Simulation summary

Ir7Pt (Fm-3m), neutral Ir-on-Pt antisite, 32-atom cell | r2SCAN | density of states within about 0.4 eV of the Fermi level 0.976 states/eV per atom
CdHg₂Ti (P4/mmm, No. 123), neutral antisite mercury on the titanium sublattice, 32-atom supercell, elemental reference states | r2SCAN | formation energy 0.80 eV
Al₂GaN₃ (P31m, No. 157), neutral nitrogen vacancy (next to 4 Al), 36 atoms per supercell | HLE17 | net spin moment of the cell 1 μB | largest spin moment on one atom 0.072 μB
Bi₂RbCsS₄ (C2, No. 5) | r2SCAN | lattice constant a 9.254 Å | lattice constant b 10.06 Å | lattice constant c 7.200 Å | β of the conventional cell 120.5 °
In₅N₂PAs₂(112̄0) surface (R3m, No. 160), t_film = 3.9 Å | r2SCAN | electron affinity 3.79 eV
ScZnVO4 (Imma), neutral Sc vacancy, 28-atom cell | r2SCAN (remark: doubtful: differences from other cells or methods may come from unequal k-meshes, smearings or other settings) | largest spin moment on one atom 1.025 μB
PtY₂Si₃ (P6/mmm, No. 191) | r²SCAN+SOC | density of states within about 0.4 eV of the Fermi level 0.302 states/eV per atom
BaIn2Ga (Amm2), (010) surface, 7.6 Å film | HSEsol | work function 3.57 eV
Al₂FeSc (P4/mmm, No. 123) | PBEsol (remark: doubtful: it relaxed to a cell whose proportions differ from the given one's by over 8%) | longitudinal speed of sound in a polycrystal 7.158 km/s | transverse speed of sound in a polycrystal 4.230 km/s | elastic Debye temperature 566.6 K
MoTi₃C₃N(112̄0) surface (R3m, No. 160), t_film = 6.0 Å | HSE06 | theoretical band gap 0.00 eV
USi(010) surface (Pnma, No. 62), t_film = 5.2 Å | r2SCAN (remark: doubtful: it includes the strain energy of another functional's geometry) | surface energy 1.09 J/m2
Ni₆Ti₅Mg (C2/m, No. 12), silver-on-titanium substitution (site 2 of 3), 1 out of 10 | r2SCAN | density of states within about 0.4 eV of the Fermi level 0.825 states/eV per atom
TaMo₂TiSi₄ (Pmm2, No. 25) | optB88-vdW | density of states within about 0.4 eV of the Fermi level 0.496 states/eV per atom
Zn₃Mg₂S₄O (C2, No. 5) | HSE06 | theoretical band gap 3.31 eV
NiAu2Zn3, (101) film, about 9 Å thick (on the ordered crystal's own axes), with Ag for the outermost Au | r2SCAN | work function 4.11 eV
IrFe₅(110) surface (P4/mmm, No. 123), t_film = 7.9 Å | HISS | net magnetic moment 2.71 μB/atom